- 2H-AlN, Pd-on-Al substitution, charge +2, spin 1/2, about Cs symmetry, nucleus: N with 3 Al at 1.94 to 1.96 Å and 1 Pd at 1.96 Å, 1.96 Å from the atom with the most spin: PBEsol on HSE06 geometries isotropic hyperfine parameter A_iso of ¹⁴N 0.71 MHz, ¹⁴N anisotropic hyperfine constant b (A∥ = a + 2b) 3.70 MHz, ¹⁴N nuclear quadrupole coupling constant 4.98 MHz, Voronoi atomic spin population ρ 0.065 electrons